PBEsol run on Zn₂YGe₂(001) slab (space group Cmcm), 4.0 Å thick film (remark: doubtful) finished: D(E) averaged from about 0.2 eV below to about 0.2 eV above EF = 0.363 states/eV per atom
HSE06 run on AlSc₂YN₄ (space group R3̄m), neutral Sc-on-Y antisite (Sc_{Y}), 32-atom host supercell finished: theoretical widest DOS gap near the Fermi level EF = 1.171 eV, theoretical occupied-unoccupied gap = 1.171 eV